crystal  space group  system  functional  remark  net spin moment [μB/atom]
Au2RuFeO8  I-4  -  GGA-PBEsol  -  0.10
AuUCsS3  Cmcm  -  GGA-PBEsol  -  0.33
CoZrLiSi  P42/mmc  -  GGA-PBEsol  -  0.10
AlB2-type chromium diboride  -  -1% (0001) biaxial strain  r²SCAN  -  0.69
MnCa2O3  Immm  +3.6% [010] uniaxial strain, lateral dimensions fixed  DFT-LDA  -  0.00
SnMnSc  Pnma  -  GGA-PBEsol  -  0.00
VHf2S6  R-3  -3% (0001) biaxial strain  PBEsol+SOC  -  0.11
Co6RhIr3  P3m1  -  HSEsol  -  1.34
MnH2  I4/mmm  at 10 GPa  DFT-LDA  not the ground state  0.00
Fe5Co3PtNi  P4mm  -1% uniaxial strain along [110]  GGA-PBEsol  -  1.94
FeCr3Mo2  R-3m  in the unit cell of Nb2Cr3Fe  optPBE-vdW  -  0.17
UWB4  Cmmm  +1% biaxial strain in the (001) plane  r²SCAN  doubtful  0.32
Ca2CoCuO4  Immm  Immm order with 100% unlike pairs  HSE  -  0.38
Ti6Co5Ir  Immm  +2% uniaxial strain along [010], other dimensions held  HSE  -  0.45
Eu2MgZnAl6  C222  +3% biaxial strain in the (100) plane  optB86b-vdW+U  -  1.42
RhGdP  I41md  -  HSE12s  -  2.37
BaVSe2H  P4/mmm  -  GGA-PBEsol  not the ground state  0.00
Al2PdFe2B2  Cmmm  -  HSE  -  0.54
PdCo2Pt5Ni2  P2/m  -  DFT-LDA  -  0.68
Cu5Ru4Co3  P3m1  -  rVV10  -  0.43
Mg2Ru3O8  C2/m  -  GGA-PBEsol  doubtful  0.17
Cu3Ti2  Cmcm  +4.5% [001]/[100] shear strain  r²SCAN  -  0.30
Al2NiCo3  Cm  -1.6% (100) biaxial strain  HSEsol  -  0.96
C8H5NiS5  P21  -  GGA-PBEsol  -  0.05